Computed values

When a Cu2WS4/MoTe2 heterobilayer is calculated with r2SCAN+rVV10 with HSE06 band edges (remark: this method failed a lab check: barrier for holes), the valence band offset (MoTe2 relative to Cu2WS4) is 1.203 eV.
We ran r2SCAN+rVV10 on a Cr(110)/LaOBr(001) stack and found that its interfacial spacing d is 2.30 Å.
When the tetragonal ZnGeP2(101)/cubic Li2S(110) heterointerface is calculated with r2SCAN+rVV10 with HSE06 band edges, the valence band offset (ZnGeP2 relative to Li2S) is 1.34 eV and the conduction band offset (ZnGeP2 relative to Li2S) is -1.12 eV.
When a Pd(111)/TiO2-terminated SrTiO3(001) stack is calculated with r2SCAN+rVV10, the interfacial spacing d is 2.25 Å.
When orthorhombic As2O5(100) covered by tetragonal FePt(001) is calculated with r2SCAN+rVV10, the minimum interfacial distance is 1.84 Å and the interface dipole potential is -1.98 eV.
We ran r2SCAN+rVV10 on Mo(110) on BeO(10−10) (wurtzite structure) and found that its interfacial spacing d is 2.29 Å.
We ran r2SCAN with HSE06 band edges on a ZrRu2 contact on Si(110) (remark: this method failed its lab check) and found that its n-type barrier height is 0.37 eV and its p-type barrier height is 0.75 eV.
We ran r²SCAN on a-Ge0.9Be0.1O1.9/4H-SiC (remark: a learned potential made the glass) and found that its gate dielectric density is 3.449 g/cm³ and its ε_∞ of the gate dielectric is 2.503.
When orthorhombic CaSc2O4(101) covered by 6H SiC(10-10) is calculated with r2SCAN+rVV10, the minimum interfacial distance is 1.65 Å.
When a TeO2/GaS heterobilayer is calculated with HSE06 with r2SCAN's spin-orbit shift, the computed energy gap of GaS is 3.297 eV and the computed energy gap of TeO2 is 3.665 eV.
When a-Al0.9Ti0.1O0.94N0.4/GaSb is calculated with dielectric-dependent PBE0 (remark: a learned potential made the glass; this method failed its lab check), the computed gate dielectric bandgap is 5.381 eV.
When a Fe(110)/polar orthorhombic hafnia-type ZrO2(100) stack is calculated with r2SCAN+rVV10, the interfacial spacing d is 1.45 Å.